First-principles data

With r2SCAN+rVV10, we obtain for a zero-bias MIM junction of FE Hf$_{0.5}$Zr$_{0.5}$O$_2$(001) (Pca2_1) with W(110) on both sides (film 8 cation planes thick, ordered alloying, bcc W at the film's in-plane lattice constant, sharp monodomain, cubic fluorite reference for P, P oriented bottom to top, one O interstitial between cation planes 3 and 4 (bottom-up count), one per 79 Å², neutral supercell, planes counted from the interface at the tail of the polarization) (remark: not checked against measurements) a mean net Bader charge on the cations of cation layer 7 of 2.66 e and a mean net Bader charge on the cations of cation layer 8 of 2.28 e. With r2SCAN+rVV10, we obtain for the short-circuited RuO$_2$(100)/Pca2_1-Hf$_{0.5}$Zr$_{0.5}$O$_2$(001)/RuO$_2$(100) heterostructure with each electrode terminated by its O plane (8 cation planes thick, ordered alloy, rutile RuO2 strained to fit the film, abrupt single-domain model, polarization counted from cubic fluorite, with 1/2 O removed and 1/2 N added for each outermost cation at its top interface, polarized toward the top interface, planes counted from the interface that the polarization points away from) (remark: not checked against measurements; an electrode reconstructed; the film became distorted at an interface) a mean net Bader charge on the cations of cation layer 7 of 2.66 e and a mean net Bader charge on the cations of cation layer 8 of 2.59 e.